Simulation summary

crystal  system  method  remark  energy to detach one atom as an isolated adatom [eV]
Ir cluster with 4 atoms on Cu(100)  putative global minimum, unreacted with the surface  r²SCAN+rVV10  this method missed its lab check; a larger cell may hold a lower, longer shape; rests on an intact structure that is metastable against reacting with the surface  1.49
Ir6 on S-deficient monolayer MoS2 (freestanding, one S vacancy per 16 top S sites)  putative global minimum, unreacted with the surface  DFT-PBEsol  the same calculation in r2SCAN+rVV10 missed its lab check; each separated part has a vacancy of its own; rests on an intact structure that is metastable against reacting with the surface  -0.05
In 4-atom cluster on α-cristobalite SiO2(101) with 4.9 F per square nanometre  putative global minimum, unreacted with the surface  DFT-PBEsol  the same calculation in r2SCAN+rVV10 missed its lab check; rests on an intact structure that is metastable against reacting with the surface  2.06
a 6-atom Co cluster on monolayer 1T-HfS2  lowest form found, unreacted with the surface  rev-vdW-DF2  the same calculation in r2SCAN+rVV10 missed its lab check; a larger cell may hold a lower, longer shape; rests on an intact structure that is metastable against reacting with the surface; the program warned about an electronic state; the flat form isn't level  -0.65